DFT results

Q: What does RPBE give for Ga diffusion along the Σ5 (310)[001] symmetric tilt grain boundary in fcc Rh (remark: the same calculation in r2SCAN missed its lab check; may depend on the cell's width)?
A: The gallium interstitial or interstitialcy migration barrier in the [001] direction is 1.36 eV.